Task: estimate the DFT-HSE06 result for Ba$_{3}$Cu$_{2}$O$_{6}$ (I4/mmm, #139).
Answer: largest sphere-integrated Cu moment magnitude 0.86 μ_B and largest sphere-integrated O moment magnitude 0.39 μ_B

Q: What does DFT-r2SCAN give for Sr$_{5}$Ir$_{2}$Ga$_{5}$ (C2/m, #12)?
A: The hyperbolic bandwidth is 0.00 eV and the mean imaginary dielectric constant ε₂ due to interband transitions at wavelengths of 800 to 2500 nm is 32.

Task: estimate the DFT-r2SCAN result for MgCu$_{4}$Zn$_{8}$ (I4/mmm, #139).
Answer: ratio of absorption cross-section to particle volume for a small sphere suspended in water at wavelengths of 400 to 700 nm 10 μm²/μm³ and ratio of absorption cross-section to particle volume for a small sphere suspended in water at wavelengths of 700 to 1350 nm 2.0 μm²/μm³

Q: What does DFT-r2SCAN give for Ag$_{6}$F$_{5}$ (C2/m, #12)?
A: The ħω_p (intraband, unscreened) is 2.41 eV, the lowest of the three principal unscreened plasma energies is 1.82 eV, the lowest plasmon energy is 1.04 eV, the interband absorption edge is 1.15 eV, the photon-energy span of the clear window above the plasmon is 0.12 eV and the total solar absorptance of an opaque surface is 76 %.

Q: What does DFT-r2SCAN give for Y2Co2Ag (P4/mbm)?
A: The Bader partial charge averaged over Y sites is 1.57 e, the Bader partial charge averaged over Co sites is -1.09 e and the Bader partial charge averaged over Ag sites is -0.95 e.

Q: What does r2SCAN+rVV10 give for RbNaS (P4/nmm, #129)?
A: The magnitude of e²qQ/h at the Na site is 0.664 MHz, the highest Na NQR frequency is 0.332 MHz, the EFG tensor eigenvalue V$_{zz}$ for S is 0.55 ×10²¹ V/m², the S-site field-gradient asymmetry parameter is 0.00, the magnitude of e²qQ/h at the S site is 0.925 MHz and the highest S NQR frequency is 0.462 MHz.

Q: What does r2SCAN+U shifted to the HSE06 gap give for SrNiCoF6 (P-31c)?
A: The n$_{o}$(589 nm) is 1.49 and the refractive index along the c axis at 589 nm is 1.48.

Task: estimate the DFT-r2SCAN result for PdPtGa$_{2}$ (P2$_{1}$, #4).
Answer: ratio of absorption cross-section to particle volume for a small sphere suspended in water at wavelengths of 400 to 700 nm 12 μm²/μm³ and ratio of absorption cross-section to particle volume for a small sphere suspended in water at wavelengths of 700 to 1350 nm 4.8 μm²/μm³

Task: estimate the DFT-r2SCAN result for Mg$_{8}$AuGa$_{2}$ (C2/m, #12).
Answer: formation enthalpy -0.21 eV/atom

Task: estimate the DFT-r2SCAN result for La3RuIn (P-1).
Answer: Drude plasma energy ħΩ_p 2.13 eV, √⟨v_F²⟩ 2.55 ×10⁵ m/s, resistivity–mean free path product (ρλ) 29.8 ×10⁻¹⁶ Ω m², smallest principal plasma frequency 1.75 eV, maximum Drude plasma frequency 2.39 eV and ρλ product along the best axis 24.9 ×10⁻¹⁶ Ω m²

Task: estimate the DFT-r2SCAN result for RbGaZrCl6 (P-31c).
Answer: electronic band gap at the r2SCAN level without SOC 2.98 eV

Q: What does DFT-r2SCAN give for Gd$_{2}$VZnAs$_{2}$O$_{2}$ (P-4m2, #115)?
A: The average QTAIM atomic volume of Gd is 15.9 Å³, the average QTAIM atomic volume of V is 12.6 Å³, the average QTAIM atomic volume of Zn is 14.4 Å³, the average QTAIM atomic volume of As is 28.2 Å³ and the average QTAIM atomic volume of O is 12.8 Å³.

Task: estimate the DFT-r2SCAN result for PtB (P-1, #2).
Answer: ħω_p (intraband, unscreened) 5.48 eV, lowest of the three principal unscreened plasma energies 4.37 eV, lowest plasmon energy 23.47 eV, interband absorption edge 0.43 eV, total solar absorptance of an opaque surface 51 % and light transmittance τ$_{v}$ of a 10 nm layer 26 %

Q: What does DFT-r2SCAN give for VMnPtGa (F-43m, #216)?
A: The total magnetic moment per atom is 0.29 μ_B/atom.

Task: estimate the DFT-r2SCAN result for FePt$_{3}$O$_{8}$ (P6$_{3}$mc, #186).
Answer: d$_{NN}$(Fe–O) 1.97 Å and d$_{NN}$(Pt–O) 1.99 Å

Q: What does DFT-r2SCAN give for LaFeSi$_{2}$ (Pnma, #62)?
A: The lanthanum 5d density of states at the Fermi energy per eV per lanthanum atom is 0.41, the lanthanum 4f density of states at the Fermi energy per eV per lanthanum atom is 0.075, the iron 3d density of states at the Fermi energy per eV per iron atom is 0.94 and the silicon 3p density of states at the Fermi energy per eV per silicon atom is 0.17.

Q: What does r2SCAN+rVV10 give for RbKAu$_{4}$P$_{2}$ (I-4m2, #119)?
A: The calculated band gap is 0.68 eV.

Task: estimate the DFT-r2SCAN result for Sr$_{2}$Ni$_{4}$Ga$_{3}$Sn (P-4m2, #115).
Answer: interband ε$_{2}$ at 0.5 eV 80, interband ε$_{2}$ at 0.75 eV 51, interband ε$_{2}$ at 1 eV 35, interband ε$_{2}$ at 1.25 eV 26, interband ε$_{2}$ at 1.5 eV 20 and interband ε$_{2}$ at 2 eV 12

Q: What does DFT-r2SCAN give for La$_{4}$Mg$_{3}$ (I4/mmm, #139)?
A: The lanthanum 5d density of states at the Fermi energy per eV per lanthanum atom is 1.18 and the lanthanum 4f density of states at the Fermi energy per eV per lanthanum atom is 0.12.

Task: estimate the r2SCAN+rVV10 shifted to the HSE06 gap result for C7H18N2O6 (P21).
Answer: n at 589 nm along the indicatrix axis 9° from the crystallographic c axis 1.52, refractive index for 589 nm light polarised parallel to the b-axis 1.54 and refractive index at 589 nm nearly normal to the bc plane 1.59

Q: What does DFT-r2SCAN give for YPdZn4 (F-43m)?
A: The DOS(E$_{F}$) is 0.65 per eV per atom.

Task: estimate the DFT-r2SCAN result for IrIn$_{5}$ (I4/mcm, #140).
Answer: Bader partial charge averaged over Ir sites -1.29 e and Bader partial charge averaged over In sites 0.26 e

Task: estimate the DFT-r2SCAN result for PdAu$_{3}$Zn$_{4}$ (Pmma, #51).
Answer: formation enthalpy -0.32 eV/atom

Task: estimate the DFT-HSE06 result for B1 HoAs (remark: 4f levels left out).
Answer: calculated band gap 0.00 eV

Task: estimate the r2SCAN shifted to the HSE06 gap result for Bi(SO$_{3}$)F (P2$_{1}$/m, #11).
Answer: index of refraction for a-polarized light (589 nm) 1.76, refractive index for 589 nm light polarised parallel to the b-axis 1.90 and refractive index along the c axis at 589 nm 1.90

Task: estimate the r2SCAN shifted to the HSE06 gap result for Ba$_{2}$YNbO$_{6}$ (I4/m, #87).
Answer: long-wavelength index of refraction 2.05, high-frequency dielectric constant 4.22, refractive index n (λ = 589 nm) 2.10, long-wavelength birefringence 0.007, birefringence at a wavelength of 589 nm 0.008 and V-number 31

Task: estimate the DFT-r2SCAN result for Ti$_{2}$PdAu$_{2}$ (Cmcm, #63).
Answer: magnitude of e²qQ/h at the Pd site 70.6 MHz and highest Pd NQR frequency 20.6 MHz

Task: estimate the DFT-r2SCAN result for CaPtZnGe$_{2}$ (I-4m2, #119).
Answer: ħω_p (intraband, unscreened) 4.94 eV, lowest plasmon energy 14.98 eV, total solar absorptance of an opaque surface 46 %, light transmittance τ$_{v}$ of a 10 nm layer 34 %, hyperbolic bandwidth 0.00 eV and mean imaginary dielectric constant ε₂ due to interband transitions at wavelengths of 800 to 2500 nm 24

Q: What does r2SCAN+rVV10 give for BaSrMgAsP (Cmc21)?
A: The electron m* (∥ a) is 0.29 m₀, the electron effective mass along [010] is 0.92 m₀ and the c-axis electron effective mass is 1.1 m₀.

Q: What does DFT-r2SCAN give for Y$_{6}$Sc$_{2}$Ag (P4$_{2}$/mnm, #136)?
A: The yttrium 4d density of states at the Fermi energy per eV per yttrium atom is 1.02, the scandium 3d density of states at the Fermi energy per eV per scandium atom is 1.11 and the silver 4d density of states at the Fermi energy per eV per silver atom is 0.12.

Task: estimate the DFT-r2SCAN result for KSc$_{2}$InS$_{4}$ (P-6m2, #187).
Answer: average volume per atom 22.8 Å3/atom

Q: What does DFT-HSE06 give for CaGd$_{4}$ON$_{4}$ (I4/m, #87)?
A: The calculated minimum vertical gap between the valence and conduction bands is 1.13 eV.